Simulation summary

The (010) surface of In2Ga3PAs4 (Imm2) (film thickness 10.2 Å) was studied in PBEsol, where its CBM depth below vacuum equals 4.43 eV.
The (010) surface of YNbO4 (P2/c) (film thickness 16.2 Å) was studied in EV93, where its CBM depth below vacuum equals 3.33 eV.
Within r²SCAN, the (11-20) surface of SnSi8C (R3m) (film thickness 3.8 Å) is found to have a CBM depth below vacuum of 4.43 eV.
The (100) surface of InGa4P5 (I-4m2) (3.9 Å film) was studied in PBEsol, where its CBM depth below vacuum equals 3.77 eV.
Within MS-PBEl, a 2D form of AlAsSiS (P3m1) (1-layer-thick film) (remark: doubtful) is found to have a CBM depth below vacuum of 3.81 eV.
Within SOGGA, the (100) surface of CaInClBr2 (Cmcm) (film thickness 8.5 Å) is found to have a CBM depth below vacuum of 2.85 eV.
The (010) surface of In3GaP3Sb (Amm2) (film thickness 20.9 Å) was studied in LDA, where its CBM depth below vacuum equals 4.63 eV.
The (100) surface of TaAsO5 (P4/n) (film thickness 16.6 Å) was studied in PBEsol, where its CBM depth below vacuum equals 5.25 eV.
Within PBEsol, the (100) surface of Li2O (P42/mnm) (10.7 Å film) is found to have a CBM depth below vacuum of 1.08 eV.
A 2D form of CuC4NH3I (P-1) (layer count 2) was studied in rev-vdW-DF2, where its CBM depth below vacuum equals 3.82 eV.
The (010) surface of Sc2MnNiO6 (P2_1/c) (film thickness 5.3 Å) was studied in r²SCAN (remark: not the ground state), where its CBM depth below vacuum equals 4.40 eV.
The (010) surface of Pb3SnSSe3 (Cm) (film thickness 10.6 Å) was studied in HSE12+SOC, where its CBM depth below vacuum equals 3.86 eV.